Calculated properties

compound & space group & case & theory & result \\
\hline
Ga2Mg3Y & Immm, orthorhombic & - & DFT (r2SCAN) & electrical resistivity due to phonon scattering at 300 K in the direction of highest conductivity (r²SCAN plus any spin-orbit coupling correction) 76.39 uOhm cm \\
AgPd4Pr & P4/mmm, tetragonal & spin-orbit: if heavy & DFT (r2SCAN) & electrical resistivity due to phonon scattering at 300 K in the direction of highest conductivity (r²SCAN plus any spin-orbit coupling correction) 17.60 uOhm cm; resistivity anisotropy ρ_max/ρ_min (r2SCAN, with any spin-orbit correction) 1.64; phonon-limited resistivity at 77 K from the Ziman formula (r2SCAN, including any spin-orbit correction) 3.94 uOhm cm; phonon-limited (1/ρ)(dρ/dT) at T = 300 K 0.348 % per K; Drude relaxation time at 300 K (r2SCAN, with any spin-orbit correction) 20.1 fs; Drude plasma frequency from r2SCAN, SOC-corrected where applicable 3.47 eV \\
Sc5AsSe4 & Immm, orthorhombic & - & DFT (r2SCAN) & electrical resistivity due to phonon scattering at 300 K in the direction of highest conductivity (r²SCAN plus any spin-orbit coupling correction) 35.56 uOhm cm \\
Zr4BN2 & Cmcm, orthorhombic & - & DFT (r2SCAN) & electrical resistivity due to phonon scattering at 300 K in the direction of highest conductivity (r²SCAN plus any spin-orbit coupling correction) 37.46 uOhm cm \\
Mg2RuGe & P63/mmc & - & DFT (r2SCAN) & electrical resistivity due to phonon scattering at 300 K in the direction of highest conductivity (r²SCAN plus any spin-orbit coupling correction) 30.97 uOhm cm \\
Sc2ZrN3 & C2/m & spin-orbit: if heavy & DFT (r2SCAN) & electrical resistivity due to phonon scattering at 300 K in the direction of highest conductivity (r²SCAN plus any spin-orbit coupling correction) 10.97 uOhm cm; resistivity anisotropy ρ_max/ρ_min (r2SCAN, with any spin-orbit correction) 1.03; phonon-limited electrical resistivity at 77 K from the Ziman formula 0.41 uOhm cm; d ln ρ_e-ph/dT at T = 300 K (r2SCAN, SOC-corrected where applicable) 0.513 % per K; Drude relaxation time at 300 K (r2SCAN, with any spin-orbit correction) 13.9 fs; Drude plasma frequency from r2SCAN, SOC-corrected where applicable 5.63 eV \\
rammelsbergite (nickel diarsenide) & - & - & DFT (r2SCAN) & electrical resistivity due to phonon scattering at 300 K in the direction of highest conductivity (r²SCAN plus any spin-orbit coupling correction) 14.20 uOhm cm \\
YCu2Ge2 & I4/mmm & - & DFT (r2SCAN) & electrical resistivity due to phonon scattering at 300 K in the direction of highest conductivity (r²SCAN plus any spin-orbit coupling correction) 13.48 uOhm cm; electron–phonon resistivity ρ_e-ph at 300 K times mass density 102.4 μΩ cm g/cm³ \\
BeNi5B2 & I4/mcm, tetragonal & - & DFT (r2SCAN) & electrical resistivity due to phonon scattering at 300 K in the direction of highest conductivity (r²SCAN plus any spin-orbit coupling correction) 23.62 uOhm cm \\
In3NbTi4 & I4/mmm, tetragonal & - & DFT (r2SCAN) & electrical resistivity due to phonon scattering at 300 K in the direction of highest conductivity (r²SCAN plus any spin-orbit coupling correction) 47.82 uOhm cm \\
YB4 (yttrium tetraboride) & P4/mbm, tetragonal & - & DFT (r2SCAN) & electrical resistivity due to phonon scattering at 300 K in the direction of highest conductivity (r²SCAN plus any spin-orbit coupling correction) 12.29 uOhm cm \\
InNiMg4 & P4/mmm, tetragonal & spin-orbit: if heavy & DFT (r2SCAN) & electrical resistivity due to phonon scattering at 300 K in the direction of highest conductivity (r²SCAN plus any spin-orbit coupling correction) 6.64 uOhm cm; resistivity anisotropy ρ_max/ρ_min (r2SCAN, with any spin-orbit correction) 1.31; phonon-limited resistivity at 77 K from the Ziman formula (r2SCAN, including any spin-orbit correction) 1.31 uOhm cm; d ln ρ_e-ph/dT at T = 300 K (r2SCAN, SOC-corrected where applicable) 0.356 % per K; Drude relaxation time at 300 K (r2SCAN, with any spin-orbit correction) 15.1 fs; Drude plasma frequency from r2SCAN, SOC-corrected where applicable 6.70 eV \\
Al3Ga2Ba3 & P63/mmc, hexagonal & - & DFT (r2SCAN) & electrical resistivity due to phonon scattering at 300 K in the direction of highest conductivity (r²SCAN plus any spin-orbit coupling correction) 84.28 uOhm cm \\
Nb5Si2As & I4/mcm, tetragonal & - & DFT (r2SCAN) & electrical resistivity due to phonon scattering at 300 K in the direction of highest conductivity (r²SCAN plus any spin-orbit coupling correction) 23.78 uOhm cm \\
CuZrMg2 & I4/mmm, tetragonal & - & DFT (r2SCAN) & electrical resistivity due to phonon scattering at 300 K in the direction of highest conductivity (r²SCAN plus any spin-orbit coupling correction) 34.32 uOhm cm \\
Pd7ZnP2 & I4/mmm & - & DFT (r2SCAN) & electrical resistivity due to phonon scattering at 300 K in the direction of highest conductivity (r²SCAN plus any spin-orbit coupling correction) 14.76 uOhm cm \\
cubic dititanium carbide & - & - & DFT (r2SCAN) & electrical resistivity due to phonon scattering at 300 K in the direction of highest conductivity (r²SCAN plus any spin-orbit coupling correction) 27.23 uOhm cm \\
Y2AsBr2 & R-3m, rhombohedral & spin-orbit: if heavy & DFT (r2SCAN) & electrical resistivity due to phonon scattering at 300 K in the direction of highest conductivity (r²SCAN plus any spin-orbit coupling correction) 23.37 uOhm cm; resistivity anisotropy ρ_max/ρ_min (r2SCAN, with any spin-orbit correction) 262.62; phonon-limited resistivity at 77 K from the Ziman formula (r2SCAN, including any spin-orbit correction) 5.85 uOhm cm; d ln ρ_e-ph/dT at T = 300 K (r2SCAN, SOC-corrected where applicable) 0.357 % per K; Drude relaxation time at 300 K (r2SCAN, with any spin-orbit correction) 13.3 fs; Drude plasma frequency from r2SCAN, SOC-corrected where applicable 3.24 eV \\
Nb3Al2C & P4132 & - & DFT (r2SCAN) & electrical resistivity due to phonon scattering at 300 K in the direction of highest conductivity (r²SCAN plus any spin-orbit coupling correction) 71.81 uOhm cm \\
CuRh4Sc3 & R-3m, rhombohedral & - & DFT (r2SCAN) & electrical resistivity due to phonon scattering at 300 K in the direction of highest conductivity (r²SCAN plus any spin-orbit coupling correction) 11.26 uOhm cm \\
antiperovskite AlSc3N & - & - & DFT (r2SCAN) & electrical resistivity due to phonon scattering at 300 K in the direction of highest conductivity (r²SCAN plus any spin-orbit coupling correction) 22.53 uOhm cm \\
Mn5Si3-type Zr5Si3 & P63/mcm, hexagonal & - & DFT (r2SCAN) & electrical resistivity due to phonon scattering at 300 K in the direction of highest conductivity (r²SCAN plus any spin-orbit coupling correction) 25.52 uOhm cm \\
Cu2LaSi2 & I4/mmm, tetragonal & - & DFT (r2SCAN) & electrical resistivity due to phonon scattering at 300 K in the direction of highest conductivity (r²SCAN plus any spin-orbit coupling correction) 12.30 uOhm cm \\
Ti3GaN2 & P63/mmc, hexagonal & - & DFT (r2SCAN) & electrical resistivity due to phonon scattering at 300 K in the direction of highest conductivity (r²SCAN plus any spin-orbit coupling correction) 74.19 uOhm cm \\
Al2TbGe2 & P-3m1, trigonal & - & DFT (r2SCAN) & electrical resistivity due to phonon scattering at 300 K in the direction of highest conductivity (r²SCAN plus any spin-orbit coupling correction) 12.97 uOhm cm \\
ScZr4N4 & C2/m & spin-orbit: if heavy & DFT (r2SCAN) & electrical resistivity due to phonon scattering at 300 K in the direction of highest conductivity (r²SCAN plus any spin-orbit coupling correction) 34.13 uOhm cm; resistivity anisotropy ρ_max/ρ_min (r2SCAN, with any spin-orbit correction) 1.56; phonon-limited resistivity at 77 K from the Ziman formula (r2SCAN, including any spin-orbit correction) 3.47 uOhm cm; d ln ρ_e-ph/dT at T = 300 K (r2SCAN, SOC-corrected where applicable) 0.437 % per K; Drude relaxation time at 300 K (r2SCAN, with any spin-orbit correction) 8.3 fs; Drude plasma frequency from r2SCAN, SOC-corrected where applicable 3.85 eV \\
Sc5Se6 & C2/m & - & DFT (r2SCAN) & electrical resistivity due to phonon scattering at 300 K in the direction of highest conductivity (r²SCAN plus any spin-orbit coupling correction) 28.92 uOhm cm \\
ZrSc4N5 & I4/m, tetragonal & spin-orbit: if heavy & DFT (r2SCAN) & electrical resistivity due to phonon scattering at 300 K in the direction of highest conductivity (r²SCAN plus any spin-orbit coupling correction) 11.65 uOhm cm; resistivity anisotropy ρ_max/ρ_min (r2SCAN, with any spin-orbit correction) 1.02; phonon-limited resistivity at 77 K from the Ziman formula (r2SCAN, including any spin-orbit correction) 0.34 uOhm cm; d ln ρ_e-ph/dT at T = 300 K (r2SCAN, SOC-corrected where applicable) 0.538 % per K; Drude relaxation time at 300 K (r2SCAN, with any spin-orbit correction) 19.9 fs; Drude plasma frequency from r2SCAN, SOC-corrected where applicable 4.57 eV \\
LaMgCu2 & P63/mmc & - & DFT (r2SCAN) & electrical resistivity due to phonon scattering at 300 K in the direction of highest conductivity (r²SCAN plus any spin-orbit coupling correction) 28.78 uOhm cm \\
Pd2B & Pnnm & - & DFT (r2SCAN) & electrical resistivity due to phonon scattering at 300 K in the direction of highest conductivity (r²SCAN plus any spin-orbit coupling correction) 7.78 uOhm cm \\
B2 RuAl & Pm-3m & - & DFT (r2SCAN) & electrical resistivity due to phonon scattering at 300 K in the direction of highest conductivity (r²SCAN plus any spin-orbit coupling correction) 6.77 uOhm cm \\
GaSr2 & C2/m, monoclinic & - & DFT (r2SCAN) & electrical resistivity due to phonon scattering at 300 K in the direction of highest conductivity (r²SCAN plus any spin-orbit coupling correction) 46.85 uOhm cm \\